DFT results

Within r2SCAN+rVV10, a B-for-O substitution in LaCr4Cu3O12 (Im-3, No. 204) (1 in every 24 substituted) (remark: doubtful) is found to have a density of electronic states g(E) within roughly 0.4 eV on either side of the Fermi level of 0.361 states/eV per atom, a spin polarisation in the vicinity of the Fermi level of 83.31 %, a net magnetic moment of the simulation cell (spin only) of 23 Bohr magnetons and a largest atomic spin magnetic moment of 2.332 Bohr magnetons.
Si6CSn3Ge2 (C2, No. 5) was studied in LDA, where its density of electronic states g(E) within roughly 0.4 eV on either side of the Fermi level equals 0.112 states/eV per atom.